With DFT-r2SCAN, we obtain for the Te_Si–v_Si complex in 3C-silicon carbide in No. 216 (in the lowest form on its migration path) (remark: depends on the cell's size; not checked against measurements) an algebraically smallest eigenvalue of P_ij, the elastic dipole tensor, in the 0 charge state (positive if the crystal expands) of -28.0 eV, a second-largest principal component of the elastic dipole tensor for charge state 0 (positive if the defect expands the lattice) of 7.1 eV and a largest eigenvalue of the defect force-dipole tensor at charge 0 (positive when the defect expands the lattice) of 13.5 eV.
With r²SCAN+rVV10, we obtain for a reconstructed α-cristobalite SiO₂(101) with NH₂, after adsorbing 0.6 HF per nm² (1.63 nm² cell) (remark: the surface is metastable, as it has a lower form) an average Bader charge on added F atoms coordinated to 1 Si of -0.88 e and an average F-Si distance for added F with 1 bonded Si neighbors of 1.587 Å.
With RPBE//rev-vdW-DF2, we obtain for the reaction Si2H6* → 2 SiH3* on Ni/Si-terminated NiSi(111) precovered with 1.9 Me-amd per nm² (1.54 nm² cell, Me-amd: N,N'-dimethylacetamidinate) (remark: not checked against measurements; an adsorbed state may be short-lived; the layer rearranges into a higher form than its reference, and a lower one may exist; the search may have missed a lower arrangement of the layer) a Δ_rE for separately adsorbed species of -2.58 eV.
With dielectric-dependent r²SCAN hybrid on r²SCAN geometries, we obtain for Sb on Al's site at the Sb core of the 30° Shockley partial in aluminum antimonide in No. 216 (Burgers vector 1/6⟨112⟩, line along ⟨110⟩, glide plane (111), core structure: glide set, with its core atoms paired along the line, one defect per 17.5 Å of line) (remark: the same calculation in r2SCAN missed its lab check in Si; includes the potential of a charged line, which depends on the cell) a dislocation binding energy with the Fermi level at the middle of the band gap, positive if attractive, defect charge +1 in the bulk and -2 at the dislocation core of 0.95 eV.
Calculations on the gas-phase abstraction Ru(EtCp)(dmpd) + F → Ru(CH3C(CH2)CHC(CH2)CH2)(EtCp) + HF (dmpd: 2,4-dimethylpentadienyl) with PBE0-D3(BJ)//ωB97X-D3(BJ) (remark: the same calculation in ωB97M-V missed its lab check on activation energies) yield a Δ‡H at 298 K (doublet PES, referenced to separated reactants) of -132.4 kJ mol⁻¹.
With PBEsol ΔSCF on HSE06 geometries, we obtain for a Hf atom (bonded to 6 O at 1.93 to 2.57 Å; 4.6 Å from the defect's centre; 1.4 Å into the orthorhombic Hf0.5Zr0.5O2 from the interface) at an O vacancy with added H (charge +3; 1.4 Å into the amorphous SiO2 from the interface) in a stack of o-Hf₀.₅Zr₀.₅O₂(100) on a-SiO₂ (remark: atoms' shifts narrowly missed their lab check; one small model of the interface; the alloy is an ordered stand-in; includes a wider rearrangement of the stack; atoms move off their sites; the passivant doesn't stay bonded at the defect; the frozen core made Hf's shifts 21% too large in test molecules) a ΔBE (Hf 4f, same atom, with defect minus without) of 0.41 eV, a Hf 4f initial-state shift referenced to the same atom without the defect of 0.44 eV and a final-state (screening) contribution to the Hf 4f binding energy shift relative to the same atom in the defect-free structure of -0.03 eV.
Calculations on interstitial H in amorphous In-Ga-Mg oxide (In:Ga:Mg = 1:1:1) (charge +1, as a hydroxyl whose O is bonded to Mg at 2.04 Å, Mg at 2.12 Å, In at 2.25 Å, with the next O 1.6 Å from H) with DFT-r2SCAN (remark: a learned potential made the glass; this method's wavenumbers just missed their lab check) yield a harmonic O–H stretch wavenumber of 3133 1/cm, a R_O-H of 0.992 Å and a Q_B(H) of 0.61 e.
Calculations on a Zn atom (bonded to 4 O at 1.96 to 2.07 Å; 2.4 Å from the defect's centre; 6.9 Å into the amorphous InGaZnO4 from the interface) at an O vacancy with added F (charge +1; 6.0 Å into the amorphous InGaZnO4 from the interface) in a stack of a-Al₂O₃/a-InGaZnO₄ stack with HSE06 ΔSCF (remark: atoms' shifts narrowly missed their lab check; one small model of the interface; includes a wider rearrangement of the stack) yield a Zn 2p binding energy shift relative to the average inside the defect-free amorphous InGaZnO₄ of -0.20 eV.
Calculations on the gas-phase protolysis In(CH3)3 + CH3CH2OH → In(CH3CH2O)(CH3)2 + CH4 with r²SCAN-D4//ωB97X-D3(BJ) (remark: the same calculation in ωB97M-V missed its lab check on activation energies) yield an activation enthalpy at 298 K relative to the separated reactants on the singlet surface of 9.7 kJ mol⁻¹.
Calculations on the reaction O-H* + ZnMe2 → O-ZnMe* + CH4 (first ligand exchange) on hydroxylated monoclinic HfO₂(-111) surface bearing 2.3 terminal OH and 2.3 bridging OH per nm² (1.31 nm² cell) with HSE06-D3(BJ)//r²SCAN+rVV10 (remark: not checked against measurements; includes a rearrangement of the surface; the reference surface relaxed to a lower form) yield an energy change on reactant adsorption (adsorbed minus separated) of -1.45 eV.
With RPBE ΔSCF on r²SCAN+rVV10 geometries, we obtain for an F atom (in F5W; bonded to W; F-W 1.83 Å; one of 2 alike) of the adsorbed product of the step WF6 → WF5* + F* on clean (111) surface of iridium (coverage 0.98 per nm²) (remark: its lab check passed, but had no case like this; the product may have lower forms) an E_B(F 1s) (E_F = 0, calibrated to one experimental line) of 684.45 eV.
Calculations on a surface Mo atom (bonded to O, H and 10 Mo; 1.2 Å below the adsorbate-free surface's top heavy atom; one of 2 alike) beside reacted SiH2(NEt2)2 (split into C8H21N2Si (on O) and H (on Mo)) on 0.5 ML O(3-fold hollow)/Mo(110)-(2×1) (coverage 0.55 per nm²) with PBEsol ΔSCF on r²SCAN+rVV10 geometries (remark: its lab check passed, but had no case like this; other products may be lower) yield an E_B(Mo 3d5/2) (E_F = 0, calibrated to one experimental line) of 227.97 eV and a Mo 3d5/2 core-level shift with respect to the substrate line of 0.08 eV.
With r²SCAN+rVV10, we obtain for a short-circuited TiN(111)/Hf₀.₅Zr₀.₅O₂(001)/TiN(111) capacitor with a polar Pca2_1 film and Ti-terminated electrodes (8 cation planes thick, ordered alloy, rock-salt TiN strained to fit the film, abrupt single-domain model, polarization counted from cubic fluorite, with W in place of the metal of the electrode's first plane at its top interface, polarized away from the top interface) (remark: not checked against measurements; the film became distorted at an interface) an out-of-plane polarization at the film center normalized to the bulk value of 83 %.
Calculations on Rh(CH₂CHCH₂)₃(ads) → Rh(CH₂CHCH₂)₂(CH₂CHCH)(ads) + H(ads) on Rh(111) at a NH precoverage of 3.8 nm⁻² (1.57 nm² cell) with harmonic transition-state theory on r²SCAN+rVV10//rev-vdW-DF2 (remark: the same calculation in rev-vdW-DF2 missed its lab check on clean surfaces' barriers; the slab's lower magnetic state isn't used; may be too fast, as any rise to the separated fragments isn't counted) yield a 200 °C forward rate constant, log10(k/s⁻¹) of 3.6, a 300 °C forward rate constant, log10(k/s⁻¹) of 5.4 and a 400 °C forward rate constant, log10(k/s⁻¹) of 6.6.
With DFT-r2SCAN, we obtain for an In atom (bonded to 5 O at 2.12 to 2.20 Å) in a-In–Ga–Zn–O with cation ratio In:Ga:Zn = 2:1:1 (defect-free, quenched sample 8) (remark: such values missed their lab check, which had only other elements; a learned potential made the glass) a ¹¹⁵In C_Q of -82 MHz and an asymmetry η_Q of the quadrupole coupling tensor of 0.55.
With DD-r²SCAN, we obtain for Si on Y's site in cubic Y2O3 in Ia-3 (on the Y site with 6 O neighbours at a mean 2.28 Å, net spin 0 μB at charge +1 and 1 μB at charge 0) (remark: one charge is never the lowest (negative U); such values missed their lab check) a vertical emission energy for radiative electron capture at charge state +1 of 0.08 eV and an optical ionization energy (vertical) for electron detrapping from charge 0 of 2.38 eV.